Calculated properties

2H-MoTe2 (P63/mmc), interstitial Ni / r2SCAN+rVV10 / Bader charge on Ni for defect charge state q = +1: 0.00 e / Bader charge on Ni for defect charge state q = 0: -0.05 e
NiCl$_2$(10$\bar{1}$4) with an extra NiCl$_2$ formula unit, added Ni atom (originally bonded to 4 Cl) carrying 2 C2H5 (the surface has 2 Cl fewer), 1.44 nm² cell / r2SCAN+rVV10 / Bader atomic charge of Ni: 0.59 e / total net charge on the ligands (Bader): -0.29 e / distance the Ni atom is displaced outwards: 0.19 Å / length of the shortest bond between Ni and a surface atom: 2.41 Å / CN of Ni to the surface (remaining bonds, excluding ligands): 2
indium aluminum phosphide (InAlP$_2$) (P$\bar{4}$m2, No. 115), Ni replacing Al (Ni$_\text{Al}$) / r2SCAN (remark: this charge state isn't settled) / Bader charge on Ni for defect charge state q = +1: 0.37 e
lead zirconium titanium oxide (Pb$_2$ZrTiO$_6$) (R3m, No. 160), Ni replacing Ti (Ni$_\text{Ti}$) / r2SCAN / Bader charge on Ni for defect charge state q = +2: 1.59 e / Bader charge on Ni for defect charge state q = 0: 1.59 e / Bader charge on Ni for defect charge state q = -1: 1.48 e / Bader charge on Ni for defect charge state q = -2: 1.31 e / Bader charge on Ni for defect charge state q = -4: 0.46 e